First-principles data

Rh-Ga-Al compound Rh6GaAl5 [Cmmm, orthorhombic], (021) surface, top layer half a layer of Ga, then Rh by r2SCAN meta-GGA → directionally averaged tensile surface stress 2.0 N/m
silver mercury aluminum sulfide AgHg2AlS4 [I-42m, tetragonal], (001) surface, top layer half a layer of Hg, then 2 S by r2SCAN meta-GGA → directionally averaged tensile surface stress 0.1 N/m
K4OBr2 [I4/mmm, tetragonal], (110) surface, top layer half a layer of K, then K2OBr2 by r2SCAN+rVV10 → directionally averaged tensile surface stress 0.1 N/m
hafnium nitride Hf5N2 [C2/c, monoclinic], (100) surface, top layer Hf, then N by r2SCAN meta-GGA → directionally averaged tensile surface stress 1.8 N/m